DFT results

When Ni4TiPbO8 [F-43m] (on the lattice of Ni4TiGeO8) is calculated with PBEsol (remark: doubtful), the DOS near EF (about ±0.4 eV) is 0.296 states/eV per atom and the degree of spin polarisation around EF is 28.54 %.